Computed values

Within HSE06 on r²SCAN geometries, Bi on Si's site at the Frank partial of interstitial type in Si in Fd-3m (Burgers vector 1/3⟨111⟩, line along ⟨110⟩, fault plane (111), core structure: 5/7 ring, with every atom fourfold, one defect per 15.4 Å of line) (remark: the same calculation in r2SCAN missed its lab check) is found to have a defect–dislocation interaction energy, attraction counted as positive, Fermi energy 0.19 eV above the valence band edge of 0.72 eV and a defect–dislocation interaction energy, attraction counted as positive, Fermi energy 0.8 eV above the valence band edge of 0.80 eV.

The reaction O-H* + Ru(EtCp)(dmpd) → O-Ru(EtCp)* + Hdmpd (Ru(EtCp)(dmpd) = (2,4-dimethylpentadienyl)(ethylcyclopentadienyl)ruthenium) at a full inhibitor layer of (dimethylamino)trimethylsilane (bound by SiMe3(NMe2) + H* → SiC3H9* + C2H7N; 0.7 per nm²) on model SiOCH: methylated a-SiO2, 2.8 Si-CH3 nm⁻², 1.4 OH nm⁻² (1.45 nm² supercell, gas pressure 10 Pa) was studied in transition-state theory on rev-vdW-DF2//r²SCAN+rVV10 (remark: not checked against measurements; from a constrained structure, not a true saddle; one patch of a glass that a learned potential made; the slab may have a lower form; the top may be a constrained point on the way into the layer; with estimated vibrations), where its kB T² d ln k/dT for the reaction from the adsorbed state at 250 °C equals 1.75 eV, its log10 of the forward rate constant from the adsorbed state (s⁻¹) at 250 °C equals -3.1, its decadic logarithm of the reverse reaction rate constant, k in s⁻¹, at 250 °C equals 4.9 and its base-10 logarithm of the reactive sticking coefficient, 250 °C equals -17.3.

Within HSE06 on r²SCAN geometries, a Zn atom (bonded to 5 O at 2.01 to 2.11 Å) in a-Ga-Zn-O (cation ratio Ga:Zn = 1:5) (quenched, defect-free, sample ID 2) (remark: such values missed their lab check; a learned potential made the glass) is found to have a ⁶⁷Zn C_Q of 14.3 MHz.

Within B3LYP-D4/C-PCM, the first transition state in the aqueous cleavage of the Si-N bond of Si(CH3)(NH2)2-NHSiH3 (a cluster model of SiCN) by acid hydrolysis with H3O⁺ (3 further explicit waters, etchant at 1 mol/L, associative path; at this point: Si-O forms) is found to have a distance between the central Si and the leaving N of 1.716 angstrom, an imag. freq. (abs. value) of 102 cm⁻¹, an internuclear distance of the nascent Si–O bond of 2.422 angstrom and an angle between the incoming and leaving groups at the reaction center of 81 deg.

A substitutional H dopant in diamond (C) (defect charge -1, 2S = 2, H in a relaxed off-centre position, n_def = 1×10²⁰ cm⁻³, phonon-carrier scattering not included) was studied in PBEsol (partly with r²SCAN force constants) + T-matrix and Boltzmann transport (remark: the same calculation in r2SCAN missed its lab check on dopants that give free carriers; leaves out scattering by the defect's spin or reorientation; from a small supercell, whose images affect the defect strongly), where its mean phonon relaxation rate due to defect scattering at 4 THz equals 0.37 ns⁻¹, its mean phonon relaxation rate due to defect scattering at 6 THz equals 2.0 ns⁻¹, its mean phonon relaxation rate due to defect scattering at 8 THz equals 6.7 ns⁻¹, its mean phonon relaxation rate due to defect scattering at 12 THz equals 46 ns⁻¹, its mean phonon relaxation rate due to defect scattering at 16 THz equals 150 ns⁻¹ and its mean phonon relaxation rate due to defect scattering at 24 THz equals 100 ns⁻¹.

Within r2SCAN meta-GGA, β-Ga2O3 (space group C2/m) doped with 1.6×10²¹ cm⁻³ La (4.17% substitution on the Ga sublattice) (charge-neutral periodic doping, site bonded to 6 oxygen atoms, cell fixed to the undoped r2SCAN lattice, dopant site symmetry m, no spin-orbit interaction) (remark: not checked against measurements) is found to have a folding-corrected conduction band slope dE/dk relative to the undoped band's, at the energy one electron per dopant would fill up to of 1, a spectral weight of the unfolded conduction band at the level corresponding to one electron per dopant of 91 %, a lanthanum admixture in the conduction band at the level reached if each dopant gave one electron of 0.7 % and a conduction-band character from the original atom on the dopant site before substitution, at the one-electron-per-dopant Fermi level of 2.0 %.

Within rev-vdW-DF2, Ta in place of one Sc atom 4.9 Å below the Al/Sc-terminated Al3Sc(111) surface (remark: this method missed its lab check on pure metals) is found to have a ΔE_sub (Ta from Ta(s), Sc to Sc(s)) of 0.98 eV.

Within r2SCAN meta-GGA, an O atom (of a hydroxyl; neighbours Zn at 2.01 Å (which has 4 O), Zn at 2.09 Å (5 O), In at 2.21 Å (6 O); H at 0.974 Å; 0.97 Å from the defect) at interstitial H (charge +1; as a hydroxyl; nearest metals Zn at 2.3 Å, Zn at 2.5 Å, Zn at 2.5 Å, In at 2.6 Å and Ga at 2.7 Å) in amorphous 1:1:4 indium-gallium-zinc oxide (remark: such values missed their lab check; a learned potential made the glass) is found to have a C_Q(¹⁷O) of -4.72 MHz and a quadrupolar asymmetry of 0.43.